Q: What does PBEsol on rescaled r2SCAN geometries give for ZrSi2 in No. 63 (remark: not checked against measurements)?
A: The bulk ballistic conductance per unit area along [100] at 300 K is 0.340 ×10¹⁵ S/m².